Simulation summary

Crystal, Space group, Case, Functional, Quadrupole coupling eQVzz/h of ⁷³Ge [MHz], Field-gradient asymmetry η, Net spin on the atom (in its Voronoi cell) [electrons], Net s spin on the atom (in its PAW sphere) [electrons], Net p spin on the atom (in its PAW sphere) [electrons], Net d spin on the atom (in its PAW sphere) [electrons]
rutile GeO2, P42/mnm, "vacancy of Ge, charge -2, spin 1, about Ci symmetry, nucleus: Ge with 6 O at 1.85 to 1.90 Å, 1.9 Å from the atom with the most spin, mean of 2 alike", DFT-HSE06, 14.1, 0.29, -0.008, -0.004, -0.008, -0.001